- Cs2AuBi [Cmcm], neutral Bi-on-Au antisite, 32-atom cell: TPSSh calculated max. energy gap near EF 0.973 eV, calculated energy of the lowest unoccupied state relative to the highest occupied state 0.973 eV
- B2 Mo0.5W0.5 [Pm-3m], Pb_Mo center, doped with 6.25% lead: MS0 mean density of states in a window of roughly ±0.4 eV centred on EF 0.472 states/eV per atom
- ordered Ba0.5Sr0.5SO4 [P-3m1], Se_S center, 1 in every 6 substituted: r2SCAN calculated max. energy gap near EF 5.375 eV, calculated energy of the lowest unoccupied state relative to the highest occupied state 5.375 eV
- IrLaSbO6 (11-20) [P312], 5.3 Å slab: HSE06 ionization potential (IP) 6.6 eV
- BiCoRbCl6 (11-20) [P312], 6.7 Å slab: HISS (remark: doubtful: it includes the strain energy of another functional's geometry) surface energy γ 0.1 J/m²
- Ga4Cu2YCa (110) [Amm2], 8.9 Å slab: HSE06 (remark: doubtful: it includes the strain energy of another functional's geometry) surface energy γ 1.3 J/m²
- In5YLa4 (110) [P4/mmm], 5.4 Å slab: PBEsol mean density of states in a window of roughly ±0.2 eV centred on EF 0.872 states/eV per atom
- TaTi2C2N [P-3m1]: r2SCAN mean atomic volume 10 A^3/atom
- NbMoO4 [I-4m2], neutral O vacancy (next to 1 Mo and 2 Nb), 30-atom cell, from the pure elements: HSE06 (remark: doubtful: it includes the strain energy of another functional's geometry) defect formation energy 4.3 eV
- FeCo9 [P-6m2], Ni substituting for Co (site 5 of 5), 3.7% Ni: OFR2 mean density of states in a window of roughly ±0.4 eV centred on EF 0.916 states/eV per atom, spin polarization P close to the Fermi level -61.87 %, net spin magnetisation per cell 50.97 μ_B, largest atomic spin magnetic moment 2.543 μ_B
- ilmenite TiNiO3: LDA (remark: not the ground state) largest atomic spin magnetic moment 1.485 μ_B [measured: ordered moment = 2.2 μB (trigonal, for Ni, 4.2 K)]
- ZnMg2SSe2 [Cmc2_1], Sb_Se center, 1 in every 16 substituted: B1WC calculated max. energy gap near EF 1.349 eV, calculated energy of the lowest unoccupied state relative to the highest occupied state 1.270 eV, net spin magnetisation per cell 1 μ_B, largest atomic spin magnetic moment 0.428 μ_B
- MgBaS2, (001)-oriented slab, ~9 Å thick, indexed on the ordered crystal's axes: HISS calculated electronic band gap 3.5 eV
- CoFeCaC2 [I-4m2]: WC (remark: doubtful: it includes the strain energy of another functional's geometry) formation enthalpy -0.2 eV/atom
- IrN2 [P2_1/c], Ru_Ir center, 1 in every 12 substituted: r²SCAN+rVV10 (remark: doubtful: it includes the strain energy of another functional's geometry) energy of substitution 0.0 eV
- Zn5HgSe3Te3 [Cm], Cl_Te center (site 2 of 3), 1 in every 9 substituted: HSE06 (remark: doubtful) energy of substitution 0.7 eV